PtAg (space group P-6m2)
functional: DFT-PBEsol
lowest optical phonon frequency at Γ (imaginary shown as negative): 63.91 cm^-1
basal-plane resistivity due to electron-phonon scattering at room temperature: 4.171 μΩ cm
phonon-limited resistivity along the c axis at room temperature: 4.631 μΩ cm
dimensionless electron–phonon coupling λel-ph: 0.208
electronic MFP λe (T = 300 K): 22.52 nm